| Formula | Space group | System | measured | Method | Result |
|---|---|---|---|---|---|
| F3 Fe2 O5 V2 | Pm, no. 6 | - | - | r²SCAN+U | density 4.51 g/cm³ |
| silver neodymium selenide (AgNdSe₂) | P-42₁m, no. 113 | - | - | r²SCAN+rVV10 | density 6.50 g/cm³; energy above competing phases 28 meV/atom |
| Ge5 Mn2 O12 | P-1, no. 2 | - | - | r²SCAN+U+rVV10 | density 5.36 g/cm³; energy above competing phases 64 meV/atom |
| cobalt beryllium boride (Co₄Be₃B) | Im-3m, no. 229 | - | - | DFT-r2SCAN | density 6.99 g/cm³; cohesive energy 4.76 eV/atom; states at Fermi level 0.70 per eV per atom |
| molybdenum manganese boride (Mo₂MnB₂) | P4/mbm, no. 127 | - | - | DFT-PBE | density 8.39 g/cm³; energy above competing phases -22 meV/atom; cohesive energy 6.28 eV/atom; states at Fermi level 0.46 per eV per atom |
| molybdenum diboride | P6₃/mmc, no. 194 | NM calculation | MoB2 (phase not stated): density 7.87 g/cm³, cohesive energy 446.1 kcal/mol, or 6.448 eV per atom (derived from the formation enthalpy) | DFT-r2SCAN | density 6.84 g/cm³; cohesive energy 6.35 eV/atom; states at Fermi level 0.17 per eV per atom |
| Ca5Ge3 | I4/mcm | - | density 3.16 g/cm³ (Cr5B3 type, single crystal, X-ray density) | DFT-r2SCAN | density 3.17 g/cm³; energy above competing phases 1 meV/atom; cohesive energy 3.49 eV/atom; states at Fermi level 0.21 per eV per atom |
| intermetallic Dy₃TiBi₅ | Pnma, no. 62 | - | - | r²SCAN+rVV10 | density 9.76 g/cm³; energy above competing phases 288 meV/atom; states at Fermi level 0.26 per eV per atom |